gaseous NbH2, name: niobium dihydride by G0W0@ωB97X-D3(BJ)//ωB97X-D3(BJ) (remark: not checked against measurements) -> binding energy of occupied level 7 (counted from the highest, with levels of like energy grouped) 39.1 eV
gaseous Mo(CO)3(PMe3), name: tricarbonyl(trimethylphosphine)molybdenum by G0W0@ωB97X-D3(BJ)//ωB97X-D3(BJ) (remark: not checked against measurements) -> binding energy of occupied level 7 (counted from the highest, with levels of like energy grouped) 14.0 eV, binding energy of occupied level 8 (counted from the highest, with levels of like energy grouped) 14.0 eV, binding energy of occupied level 9 (counted from the highest, with levels of like energy grouped) 14.3 eV, binding energy of occupied level 10 (counted from the highest, with levels of like energy grouped) 14.3 eV, binding energy of occupied level 11 (counted from the highest, with levels of like energy grouped) 14.6 eV, binding energy of occupied level 12 (counted from the highest, with levels of like energy grouped) 14.7 eV
gaseous ReO2F3, name: trifluorodioxorhenium by G0W0@ωB97X-D3(BJ)//ωB97X-D3(BJ) (remark: not checked against measurements) -> binding energy of occupied level 7 (counted from the highest, with levels of like energy grouped) 16.2 eV, binding energy of occupied level 8 (counted from the highest, with levels of like energy grouped) 16.8 eV, binding energy of occupied level 9 (counted from the highest, with levels of like energy grouped) 17.8 eV, binding energy of occupied level 10 (counted from the highest, with levels of like energy grouped) 18.1 eV, binding energy of occupied level 11 (counted from the highest, with levels of like energy grouped) 18.4 eV, binding energy of occupied level 12 (counted from the highest, with levels of like energy grouped) 18.9 eV
gaseous Ag(NH3), name: amminesilver by G0W0@ωB97X-D3(BJ)//ωB97X-D3(BJ) (remark: not checked against measurements) -> binding energy of occupied level 7 (counted from the highest, with levels of like energy grouped) 12.8 eV, binding energy of occupied level 8 (counted from the highest, with levels of like energy grouped) 17.5 eV, binding energy of occupied level 9 (counted from the highest, with levels of like energy grouped) 28.5 eV
gaseous Zn(OSiMe3), name: (trimethylsiloxo)zinc by G0W0@ωB97X-D3(BJ)//ωB97X-D3(BJ) (remark: not checked against measurements) -> binding energy of occupied level 7 (counted from the highest, with levels of like energy grouped) 13.3 eV, binding energy of occupied level 8 (counted from the highest, with levels of like energy grouped) 13.7 eV, binding energy of occupied level 9 (counted from the highest, with levels of like energy grouped) 14.1 eV, binding energy of occupied level 10 (counted from the highest, with levels of like energy grouped) 14.3 eV, binding energy of occupied level 11 (counted from the highest, with levels of like energy grouped) 15.3 eV, binding energy of occupied level 12 (counted from the highest, with levels of like energy grouped) 15.5 eV
gaseous Si(OMe)3(Me-amd), name: (N,N'-dimethylacetamidinato)trimethoxysilane by G0W0@ωB97X-D3(BJ)//ωB97X-D3(BJ) -> binding energy of occupied level 7 (counted from the highest, with levels of like energy grouped) 11.6 eV, binding energy of occupied level 8 (counted from the highest, with levels of like energy grouped) 11.9 eV, binding energy of occupied level 9 (counted from the highest, with levels of like energy grouped) 13.0 eV, binding energy of occupied level 10 (counted from the highest, with levels of like energy grouped) 13.7 eV, binding energy of occupied level 11 (counted from the highest, with levels of like energy grouped) 14.0 eV, binding energy of occupied level 12 (counted from the highest, with levels of like energy grouped) 14.3 eV
gaseous OsF6, name: osmium hexafluoride by G0W0@ωB97X-D3(BJ)//ωB97X-D3(BJ) (remark: not checked against measurements) -> binding energy of occupied level 7 (counted from the highest, with levels of like energy grouped) 18.6 eV, binding energy of occupied level 8 (counted from the highest, with levels of like energy grouped) 18.8 eV, binding energy of occupied level 9 (counted from the highest, with levels of like energy grouped) 19.2 eV, binding energy of occupied level 10 (counted from the highest, with levels of like energy grouped) 19.7 eV, binding energy of occupied level 11 (counted from the highest, with levels of like energy grouped) 20.0 eV, binding energy of occupied level 12 (counted from the highest, with levels of like energy grouped) 20.3 eV
gaseous BH(NEtMe), name: (ethylmethylamido)hydridoboron by G0W0@ωB97X-D3(BJ)//ωB97X-D3(BJ) (remark: not checked against measurements) -> binding energy of occupied level 7 (counted from the highest, with levels of like energy grouped) 13.6 eV, binding energy of occupied level 8 (counted from the highest, with levels of like energy grouped) 14.1 eV, binding energy of occupied level 9 (counted from the highest, with levels of like energy grouped) 14.4 eV, binding energy of occupied level 10 (counted from the highest, with levels of like energy grouped) 15.1 eV, binding energy of occupied level 11 (counted from the highest, with levels of like energy grouped) 15.5 eV, binding energy of occupied level 12 (counted from the highest, with levels of like energy grouped) 16.3 eV
gaseous Pt(O2CH), name: (formato)platinum by G0W0@ωB97X-D3(BJ)//ωB97X-D3(BJ) (remark: not checked against measurements) -> binding energy of occupied level 7 (counted from the highest, with levels of like energy grouped) 11.6 eV, binding energy of occupied level 8 (counted from the highest, with levels of like energy grouped) 12.4 eV, binding energy of occupied level 9 (counted from the highest, with levels of like energy grouped) 12.6 eV, binding energy of occupied level 10 (counted from the highest, with levels of like energy grouped) 12.7 eV, binding energy of occupied level 11 (counted from the highest, with levels of like energy grouped) 15.4 eV, binding energy of occupied level 12 (counted from the highest, with levels of like energy grouped) 16.2 eV
gaseous WF2(NH2), name: amidodifluorotungsten by G0W0@ωB97X-D3(BJ)//ωB97X-D3(BJ) (remark: not checked against measurements; a ground state's spin is unsure) -> binding energy of occupied level 7 (counted from the highest, with levels of like energy grouped) 15.8 eV, binding energy of occupied level 8 (counted from the highest, with levels of like energy grouped) 15.8 eV, binding energy of occupied level 9 (counted from the highest, with levels of like energy grouped) 16.4 eV, binding energy of occupied level 10 (counted from the highest, with levels of like energy grouped) 17.2 eV, binding energy of occupied level 11 (counted from the highest, with levels of like energy grouped) 17.5 eV, binding energy of occupied level 12 (counted from the highest, with levels of like energy grouped) 26.9 eV
gaseous GeCl3(NH2), name: aminotrichlorogermane by G0W0@ωB97X-D3(BJ)//ωB97X-D3(BJ) -> binding energy of occupied level 7 (counted from the highest, with levels of like energy grouped) 15.1 eV, binding energy of occupied level 8 (counted from the highest, with levels of like energy grouped) 17.7 eV, binding energy of occupied level 9 (counted from the highest, with levels of like energy grouped) 18.6 eV
gaseous GeF3, name: trifluorogermyl radical by G0W0@ωB97X-D3(BJ)//ωB97X-D3(BJ) (remark: not checked against measurements) -> binding energy of occupied level 7 (counted from the highest, with levels of like energy grouped) 17.6 eV, binding energy of occupied level 8 (counted from the highest, with levels of like energy grouped) 19.8 eV, binding energy of occupied level 9 (counted from the highest, with levels of like energy grouped) 20.4 eV, binding energy of occupied level 10 (counted from the highest, with levels of like energy grouped) 37.0 eV, binding energy of occupied level 11 (counted from the highest, with levels of like energy grouped) 37.8 eV